Ba4GaTaO8 [Cmmm] | PBEsol | bulk modulus 110 GPa